DFT results

Within DFT (PBEsol), the (100) surface of In2AlAs3 [I-4m2] (6.3 Å film) is found to have an electron affinity of 4.78 eV. A two-dimensional structure of Hf2ZrS3Se3 was studied in hybrid DFT (HSE06), where its electron affinity equals 4.86 eV. Within DFT (PBEsol), the (010) face of double perovskite MgLa2TiO6 (8.4 Å thick film) is found to have an electron affinity of 2.85 eV. Within LAK, a two-dimensional structure of In5GaTe5Se is found to have an electron affinity of 3.94 eV. The (001) surface of Ge7Si [C2/m] (8.0 Å film, hydrogen-capped) was studied in HSE06@PBE, where its electron affinity equals 3.09 eV. Within DFT (PBE), a two-dimensional structure of trigonal Sc2Ge2S5 [No. 164] (1-layer) is found to have an electron affinity of 5.04 eV. Within DFT-LDA, the (11-20) surface of Hg2AsI [R3m] (4.5 Å film) is found to have an electron affinity of 3.86 eV. Within DFT (PBEsol), the (001) face of cubic potassium hydride (KH) [No. 225] (16.8 Å thick film) (remark: doubtful: the cell, or its vacuum, may be too small for this result) is found to have an electron affinity of 0.71 eV. In the lab, ZrO2 (phase not stated) shows an electron affinity of 2.07 eV. The (100) face of t-zirconium(IV) oxide (7.2 Å thick film) was studied in PBE0@PBE, where its electron affinity equals 1.35 eV. The (11-20) surface of GaAlNAs [R3m] (7.1 Å film) was studied in DFT (PBEsol), where its electron affinity equals 4.57 eV. Within DFT (PBE), a (100)-cut slab of Sc3In2N5 (roughly 9 Å in thickness, corresponding to a {211} face of the cubic parent) is found to have an electron affinity of 3.57 eV. Experimentally, CdF2 (fluorite, Fm-3m) has an electron affinity of 4 eV (single crystal, photoemission yield). The (111) face of cubic cadmium difluoride (15.6 Å thick film) was studied in DFT (r2SCAN), where its electron affinity equals 4.76 eV.